DFT results

Compound & Symmetry & Case & Method & Remark & Result \\
\hline
NiAl & Pm-3m & interstitial Ni & PBEsol & the same calculation in r2SCAN missed its lab check on diffusion in compounds & diffusion barrier 0.22 eV; Q (formation plus migration), stoichiometric crystal at 300 °C 4.09 eV \\
substrate-free Hf$_{0.5}$Zr$_{0.5}$O$_2$ film with a thickness of 5 cation layers, cut parallel to the (111) plane of the polar Pca21 crystal & - & polar axis c, Hf and Zr in alternate planes, at +1.5% biaxial strain, with 1 × (OH⁻ added on the positive face and H⁺ added on the negative face) per 47 Å² cell & r²SCAN+rVV10 & not checked against measurements & mean bond length of oxygen with 2 cation neighbours on the positively polarised face 2.06 Å; average Bader charge on O atoms bonded to 2 cations at the positively polarized surface -1.30 e; mean bond length of oxygen with 3 cation neighbours on the positively polarised face 2.18 Å; average Bader charge on O atoms bonded to 3 cations at the positively polarized surface -1.32 e; mean bond length of oxygen with 4 cation neighbours on the positively polarised face 2.21 Å; average Bader charge on O atoms bonded to 4 cations at the positively polarized surface -1.35 e \\
baddeleyite-type HfO$_2$ & - & Ru interstitial, total magnetic moment 0 μB for q = 0 and 1 μB for q = -1, metastable configuration at q = 0 & HISS & a lower electronic state was found; one charge is never the lowest (negative U); such values missed their lab check & Franck–Condon energy E$_{FC}$ in final charge state 0, from the ground-state geometry of initial charge state -1 1.67 eV; Huang-Rhys parameter for charge state 0, from the relaxed geometry of charge state -1 45; effective phonon energy at charge 0, 0/-1 configuration coordinate 33 meV; Franck–Condon energy E$_{FC}$ in final charge state -1, from the ground-state geometry of initial charge state 0 1.61 eV; Huang-Rhys parameter for charge state -1, from the relaxed geometry of charge state 0 56; effective phonon energy at charge -1, 0/-1 configuration coordinate 25 meV \\
hexagonal ZnO & P6$_3$mc, #186 & Ag on Zn's site at the I2 stacking fault on (0001), q = -1 & r²SCAN & - & silver Bader net charge at the nearest site to the fault plane 0.55 e; nearest-neighbour distance of Ag at the site closest to the fault plane 2.285 Å; Bader charge of Ag far from the fault 0.55 e; nearest-neighbor distance of Ag far from the fault 2.281 Å \\
aq. HO$_2$⁻ oxidation of Ge(SiH$_3$)(OH)$_2$-SiH$_3$ (Ge-Si bond, cluster model for SiGe) & - & 2 extra explicit H2O, [etchant] = 1 M, multistep oxidation pathway & PBE0-D3(BJ)/SMD//B3LYP-D4 & this method missed its lab check & Gibbs free energy of association of the separated reactants into the reactant complex at 25 °C 14.7 kJ mol⁻¹; activation free energy from the separated reactants to the first transition state (Ge–O bond formation) at 25 °C 26.5 kJ mol⁻¹; Gibbs free energy of the first intermediate (adduct) relative to the separated reactants at 25 °C 22.3 kJ mol⁻¹; Gibbs energy of the second transition state relative to the separated reactants (Si-O forms and Ge-O breaks, 25 °C) 37.4 kJ/mol; Gibbs energy of the second intermediate relative to the separated reactants (with the bond whole, 25 °C) 4.0 kJ/mol; ΔG(TS3, Ge–Si cleavage) vs. separated reactants at 25 °C 25.5 kJ mol⁻¹ \\
beta-Si3N4 & P63/m & Mn on Si's site & HSE06 & - & d$_{NN}$(Mn–N) at q = +1 1.73 Å; off-centre displacement of the Mn atom at charge +1 0.05 Å; d$_{NN}$(Mn–N) at q = 0 1.80 Å; off-centre displacement of the Mn atom at charge 0 0.07 Å; d$_{NN}$(Mn–N) at q = -1 1.84 Å; off-centre displacement of the Mn atom at charge -1 0.04 Å \\
Σ13 (320)[001] symmetric tilt grain boundary in rock-salt HfN & - & - & r²SCAN & not checked against measurements & ideal work of separation referenced to relaxed pristine surfaces 3.03 J/m^2; bulk work of separation W$_{sep}$ for the same planes as the GB 4.94 J/m^2 \\
wurtzite Al$_{0.75}$Sc$_{0.25}$N with oxygen substituted on 6.25% of anion sites and a compensating cation-vacancy concentration of 2.08% of cation sites & - & (0001) growth plane, -3% biaxial strain, disorder represented by a single quasi-random Al$_{35}$Sc$_{12}$N$_{45}$O$_3$ supercell & r²SCAN & the same calculation in r2SCAN+rVV10 missed its lab check & in-plane optical dielectric constant (perpendicular to c) 4.62; high-frequency relative permittivity ε$_∞$ along c 4.78 \\
slab model of the orthorhombic Pbcn ZrO$_2$ (111) surface (free-standing, 5 cation layers) & - & indices based on a 5.0 × 5.6 × 5.2 Å unit cell, F substituted for 2 O per 48 Å² on each face, 2 F per O removed & r²SCAN+rVV10 & not checked against measurements; the Pbcn crystal isn't quite a minimum; the k-mesh can miss a band edge & mean IE of the two faces 8.97 eV; average electron affinity (EA) of the top and bottom surfaces 3.95 eV; calculated band gap E$_g$ (counting any surface states) 5.02 eV \\
rock salt Al0.83Sc0.17N with compensating vacancies on 2.08% of the cation sites and compensating vacancies on 2.08% of the N sites & - & cell and ions relaxed to zero stress, single Al$_{39}$Sc$_8$N$_{47}$ SQS cell & r²SCAN & the same calculation in HSE06 missed its lab check & calculated band gap E$_g$ (counting any defect levels) 1.94 eV \\
gaseous Mo(EtCp)(CO)2(NO)⁺ & - & cation of: dicarbonyl(ethylcyclopentadienyl)(nitrosyl)molybdenum & ωB97M-V//ωB97X-D3(BJ) & - & lowest-energy spin multiplicity 2 \\
SiGe (F-43m) with Sb on 6.25% of the Si sites (1.5×10²¹ cm⁻³) & - & ordered alloy, periodic array of neutral dopants, at the undoped r2SCAN lattice, no spin-orbit coupling & LAK on r²SCAN geometries & the same calculation in HSE06 missed its lab check & m*$_e$,opt of the undoped host in the RBA at matched carrier density 0.406 m_e; unscreened Drude plasma frequency of the pure host with equivalent rigid-band electron doping 2.23 eV \\
dissociation step *CCCC → *CCC + *C on the Si-terminated (110) facet of Mo$_3$Si & - & - & harmonic transition-state theory on rev-vdW-DF2 & this method missed its lab check on barriers & base-10 logarithm of the forward reaction rate constant in s⁻¹ at 200 °C -6.4; base-10 logarithm of the forward reaction rate constant in s⁻¹ at 300 °C -2.9; base-10 logarithm of the forward reaction rate constant in s⁻¹ at 400 °C -0.4; log10(k$_{rev}$/s⁻¹) at 300 °C, per site at unit coverages 5.6 \\
gas-phase reaction Hf(CH3O)3Cp + SiH3OH → Hf(OSiH3)(CH3O)2Cp + CH3OH & - & second reactant: a molecular model of a lone silanol, in its smallest model; surface modeled: silica & ωB97M-V//ωB97X-D3(BJ) & not checked against measurements; the saddle lies below the separated products & ΔH‡(298 K) relative to separated reactants on the singlet surface -29.2 kJ mol⁻¹ \\
amorphous mixed oxide of indium, gallium and zinc in the atomic proportions 1:1:2 & - & Ga atom (bonded to 4 O; 3.72 Å from the defect) at an O vacancy holding one H (charge -1; as H on metal; the missing O was bonded to 1 In, 1 Ga and 2 Zn; nearest metals Zn at 1.9 Å, Zn at 1.9 Å, In at 2.5 Å, Ga at 2.9 Å and In at 3.4 Å) & r²SCAN & such values missed their lab check; a learned potential made the glass; it may ionize in a larger cell; metals trap two of the electrons, and in HSE06 such forms are almost never as stable as charge +1; includes a lasting rearrangement of the glass & ⁷¹Ga quadrupolar coupling constant C_Q -16.6 MHz; asymmetry parameter η of the electric field gradient tensor 0.67 \\
boron-doped wurtzite AlN (12.5% of cation sites) & - & cell and ions relaxed to zero stress, single Al$_{42}$B$_6$N$_{48}$ SQS cell & r²SCAN+rVV10 & - & cell volume divided by the number of cation sites 19.51 Å3; c/a ratio 1.605; mean wurtzite u value 0.3811 \\